OFR2 gives PdCu3Ga3 (0001) in P6_3/m (10.4 Å thick layer) (remark: doubtful: it includes the strain energy of another functional's geometry) a surface energy per unit area of 1.11 J/m^2.

HSE06 predicts that LaScNi2Ga2 (10-10) in P-3m1 (14.7 Å thick layer) has a theoretical band-gap energy of 0.00 eV.

rVV10 predicts that PtSSe in Cm has a heat of formation of -0.40 eV per atom.

SevenNet-0 (machine-learned potential) predicts that Hf2PtGe2 in C2/m has a Hill shear modulus of 24.91 GPa, a VRH-averaged elastic modulus E of 70.60 GPa, a νH of 0.417, a longitudinal sound velocity vl (polycrystalline) of 3.697 km/s, a transverse elastic wave velocity in the polycrystal of 1.394 km/s and an elastic Debye temperature θD of 179.5 K.

PET-OMat-S (machine-learned potential) gives BaMnAlIn2 in P4/mmm (remark: doubtful: the cell and its end members may not have kept one structure) a ΔE_mix vs. Pm-3m BaMnAl3 and Pm-3m BaMnIn3 of 23.13 meV atom⁻¹.

optB88-vdW predicts that the (110) surface of Ir3Rh5 in P4/mmm (5.7 Å film) has a work function of 5.45 eV.

PBEsol gives ZrOsFeSn in P-43m a heat of formation of -0.25 eV per atom.

HSE12 predicts that a (100) thin film of Rb2NiH4 (ca. 9 Å thick, in the ordered crystal's own setting, outermost H sites occupied by F) has a theoretical smallest direct gap of 4.171 eV.

r²SCAN gives NbMo5 (010) in C2/m (6.7 Å thick layer) an average nearest-neighbour interatomic distance of 2.669 angstrom, a z_max − z_min of the slab's atomic positions of 4.611 angstrom and a min. internuclear distance of 2.652 angstrom.

r²SCAN predicts that Sc3Zr in Pmmn has a B0 of 65 GPa.

HSE03 predicts that SrAgZnSi2 (100) in I-4m2 (4.3 Å thick layer) (remark: doubtful: it includes the strain energy of another functional's geometry) has a surface energy per unit area of 0.94 J/m^2.

HSEsol predicts that ZrFe10Si2 in C2/m has an average DOS within approximately ±0.4 eV of the Fermi level of 0.394 states/eV per atom, a spin polarization around the Fermi energy of -22.75 % and a maximum local spin moment of 3.107 μB.

r2SCAN+D3(BJ) gives cadmium substituting for indium (CdIn) (site 3 of 6) in a sheet of In6Ga2TeSe7 (sublattice concentration 1/12) a total spin magnetic moment of the cell of 1 μB and a maximum local spin moment of 0.114 μB.

HSE06 gives Cu9Zn2Ge in P4/mmm an average DOS within approximately ±0.4 eV of the Fermi level of 0.215 states/eV per atom.

PBEsol gives Zn substituting for In (next to 5 Ca, 3 In, 3 Pt and 1 Sn) in Ca2Pt2In3Sn in Cm (8.33% Zn) an average DOS within approximately ±0.4 eV of the Fermi level of 0.380 states/eV per atom.

PBEsol predicts that cadmium substituting for copper (CdCu) in cubic Cu3N (sublattice concentration 1/24) (remark: doubtful) has an energy of substitution of 0.09 eV.

r²SCAN gives a neutral Mg vacancy in Li3MgAl4 in P-4m2 (32-atom cell) a mean radial displacement of the defect's first coordination shell (positive outward) of -0.157 angstrom and a largest displacement of a host atom of 0.519 angstrom.

r²SCAN predicts that W5Mo in C2/m has an average DOS within approximately ±0.2 eV of the Fermi level of 0.432 states/eV per atom.

HSE06 predicts that Ag2SiSe3 (010) in P2_1/c (10.3 Å thick layer) has a theoretical band-gap energy of 2.47 eV.

HSE06 predicts that vanadium substituting for tungsten in a sheet of WMoS3Se (sublattice concentration 1/6) (remark: doubtful) has a work function of 6.33 eV.

r2SCAN+D3(BJ) gives Ga4TeSeS2 in Cm an orientationally averaged effective hole mass (harmonic average) of 0.422 m_e and a median ħω of optical transitions of 5.158 eV.

HSE12s predicts that V5MnRu4 (101) in P4/mmm (11.5 Å thick layer) has a work function of 3.76 eV.

HISS+SOC predicts that Ca2PtO4 in Pbam (remark: doubtful) has an orientationally averaged effective hole mass (harmonic average) of 1.834 m_e.

HISS predicts that indium substituting for gallium (InGa) (site 1 of 5) in Ga5AlAs4Sb2 in P3m1 (sublattice concentration 1/20) has a theoretical maximum bandgap in the neighbourhood of the Fermi energy of 0.698 eV and a theoretical ε(lowest unoccupied) − ε(highest occupied) of 0.698 eV.

optB88-vdW gives the neutral lanthanum vacancy (VLa) (3-fold site) in La5Ir2Sn in Fmmm (relative to the pure elements, supercell of 32 atoms) (remark: doubtful: it includes the strain energy of another functional's geometry) a formation energy E_f of 2.07 eV.

LDA gives the neutral phosphorus self-interstitial (P(i)) in In4N3P in Pm (supercell of 32 atoms) a total spin magnetic moment of the cell of 0.961 μB and a maximum local spin moment of 0.219 μB.

HSE06 gives VRhSb (110) in F-43m (6.4 Å thick layer) an average DOS within approximately ±0.2 eV of the Fermi level of 0.183 states/eV per atom, a spin polarization around the Fermi energy of -7.68 % and a maximum local spin moment of 2.085 μB.

LDA predicts that TiNb (001) in P4/nmm (19.3 Å thick layer) (remark: doubtful: it includes the strain energy of another functional's geometry) has a surface energy per unit area of 1.84 J/m^2.

PBEsol predicts that Al2InGaTeSeS2 in Pm has a volume of 26.9 Å3/atom.

PBEsol+SOC gives iridium substituting for aluminum (IrAl) in AlN (sublattice concentration 1/24) (remark: doubtful: differences from other cells or methods may come from unequal k-meshes, smearings or other settings) a maximum local spin moment of 1.045 μB.

optB88-vdW predicts that antimony substituting for tellurium (SbTe) (site 1 of 3) in W2Mo2S5Te3 in Pm (sublattice concentration 1/6) has a theoretical maximum bandgap in the neighbourhood of the Fermi energy of 0.327 eV and a theoretical ε(lowest unoccupied) − ε(highest occupied) of 0.000 eV.

HSEsol predicts that CrNi5Zn4 (110) in P4/mmm (5.5 Å thick layer) has a theoretical band-gap energy of 0.00 eV.